Simulation summary

tetragonal In$_2$IrRh in P4/mmm | r2SCAN | calculated bandgap energy: 0.00 eV
cubic CdCu$_2$Zr in Fm$\bar{3}$m | r2SCAN | mass per unit volume: 8.58 g/cm³ | cohesive energy: 3.81 eV per atom | Fermi-level density of states: 0.33 per eV per atom